{"formula": "amorphous InGaZnO4", "case": "O atom (bonded to 2 In, 1 Ga and 1 Zn; 2.99 Å from the defect) at an O vacancy holding two H (charge +2; as one H on metal and a hydroxyl; the missing O was bonded to 3 In and 1 Zn; nearest metals Zn at 1.7 Å, In at 2.2 Å, In at 2.3 Å, In at 2.5 Å and Zn at 3.0 Å)", "xc": "DFT (r2SCAN)", "remark": "not checked against measurements; a learned potential made the glass; without the cell's charged background, about 0.2 eV higher per unit of positive charge; with the core hole its sign may differ", "initial-state O 1s binding-energy shift (relative to its element's mean in the defect-free film) [eV]": 0.06, "initial-state O 1s binding-energy shift (relative to the same atom without the defect) [eV]": -0.01}